{"compound": "Ga2Y", "space_group": "P6/mmm", "method": "DFT-r2SCAN", "magnetic moment [Bohr magnetons per atom]": 0.00}
{"compound": "ordered Cs2Te0.25Se0.75", "space_group": "Pm", "method": "DFT-r2SCAN", "magnetic moment [Bohr magnetons per atom]": 0.00}
{"compound": "CaNF", "space_group": "P-1", "method": "DFT-r2SCAN", "magnetic moment [Bohr magnetons per atom]": 0.00}
{"compound": "Y3O3TeCl", "space_group": "P4/nmm", "method": "r2SCAN+rVV10", "magnetic moment [Bohr magnetons per atom]": 0.00}
{"compound": "GeTeS", "space_group": "Cc", "method": "r2SCAN+rVV10", "magnetic moment [Bohr magnetons per atom]": 0.00}
{"compound": "Ru2NiCuO6", "space_group": "R3", "method": "r2SCAN+U", "magnetic moment [Bohr magnetons per atom]": 0.30}
{"compound": "AgSbTe", "space_group": "P2/c", "method": "r2SCAN+rVV10", "magnetic moment [Bohr magnetons per atom]": 0.00}
{"compound": "Hf2Nb2Fe4Ge3Si4", "space_group": "I4/mmm", "method": "DFT-r2SCAN", "magnetic moment [Bohr magnetons per atom]": 0.00}
{"compound": "NbOsO4", "space_group": "I41md", "method": "DFT-r2SCAN", "magnetic moment [Bohr magnetons per atom]": 0.00}
{"compound": "In3Sr2N2", "space_group": "P2/m", "method": "DFT-r2SCAN", "magnetic moment [Bohr magnetons per atom]": 0.00}
{"compound": "germanium-III", "method": "DFT-r2SCAN", "magnetic moment [Bohr magnetons per atom]": 0.00}
{"compound": "barium orthoarsenate", "space_group": "R-3m", "method": "DFT-HSE06", "magnetic moment [Bohr magnetons per atom]": 0.00}
{"compound": "Sc2SbNSe3", "space_group": "P-3m1", "method": "r2SCAN+rVV10", "magnetic moment [Bohr magnetons per atom]": 0.00}
{"compound": "NiZnY2Se5", "space_group": "P1", "method": "r2SCAN+rVV10", "magnetic moment [Bohr magnetons per atom]": 0.02}
{"compound": "MoFe2O6", "space_group": "P63/m", "method": "r2SCAN+U", "magnetic moment [Bohr magnetons per atom]": 0.00}
{"compound": "BaLaTiS4", "space_group": "P4/nmm", "method": "DFT-HSE06", "magnetic moment [Bohr magnetons per atom]": 0.00}